Calculated properties

## LiAlGeS4 in I-4
r2SCAN results
density: 2.59 g/cm³
energy above competing phases: 17 meV/atom
cohesive energy: 3.98 eV/atom

## VNi9Sn2 in P4/mmm
r2SCAN results
density: 9.44 g/cm³
energy above competing phases: 6 meV/atom
cohesive energy: 4.58 eV/atom
states at Fermi level: 0.39 per eV per atom

## HgSH in P21/c
r2SCAN+D4 results
density: 6.31 g/cm³
energy above competing phases: 31 meV/atom

## gallium germanium telluride (GaGeTe) in R-3m
vdW-DF-cx results
density: 5.42 g/cm³
energy above competing phases: 2 meV/atom
states at Fermi level: 0.00 per eV per atom
expt.: density = 5.46 g/cm³ (rhombohedral, calculated from lattice parameters, X-ray)

## TaMn3 in P3m1
r2SCAN results
density: 10.23 g/cm³
energy above competing phases: 22 meV/atom
cohesive energy: 4.45 eV/atom
states at Fermi level: 0.62 per eV per atom

## Mg2VO3 in C2/m
r2SCAN+U results
density: 4.28 g/cm³
energy above competing phases: 0 meV/atom

## shandite-type Ni3Sn2S2
r2SCAN results
density: 6.95 g/cm³
energy above competing phases: 1 meV/atom
cohesive energy: 4.16 eV/atom
states at Fermi level: 0.40 per eV per atom
expt.: density = 6.97 g/cm³ (rhombohedral, calculated from X-ray cell)

## FeCo6 in C2/m
r2SCAN results
density: 8.78 g/cm³
cohesive energy: 4.75 eV/atom
states at Fermi level: 0.85 per eV per atom

## Mg2Ti5C3 in R-3m
PBEsol results
density: 3.81 g/cm³
energy above competing phases: 37 meV/atom
states at Fermi level: 0.59 per eV per atom

## B82-Zr2Al in P63/mmc
r2SCAN results
density: 5.64 g/cm³
energy above competing phases: 11 meV/atom
cohesive energy: 5.38 eV/atom
states at Fermi level: 0.84 per eV per atom
expt.: Zr2Al (phase not stated): density = 5.654 g/cm³ (X-ray density)

## K2Mn2Si3O9 in Pc
r2SCAN results
density: 3.08 g/cm³
energy above competing phases: -12 meV/atom
cohesive energy: 5.61 eV/atom

## Rb2S in Pnma
r2SCAN results
density: 3.19 g/cm³
energy above competing phases: 14 meV/atom
cohesive energy: 2.68 eV/atom
expt.: Rb2S (C1, Fm-3m): density = 2.912 g/cm³; Rb2S (Fm-3m): cohesive energy = 2.75 eV per atom (heats of formation)

## KNi2S2 in I4/mmm
r2SCAN results
density: 4.06 g/cm³
energy above competing phases: 41 meV/atom
cohesive energy: 3.94 eV/atom
states at Fermi level: 0.58 per eV per atom

## Ba8SrB6N12 in Pm-3m
r2SCAN results
density: 4.65 g/cm³
energy above competing phases: -2 meV/atom
cohesive energy: 5.41 eV/atom

## LuNi5 in P6/mmm
r2SCAN results
density: 10.04 g/cm³
energy above competing phases: -15 meV/atom
cohesive energy: 4.90 eV/atom
states at Fermi level: 0.72 per eV per atom

## La3SiI3 in I4132
r2SCAN+rVV10 results
density: 5.43 g/cm³
energy above competing phases: -36 meV/atom
cohesive energy: 4.56 eV/atom
states at Fermi level: 0.42 per eV per atom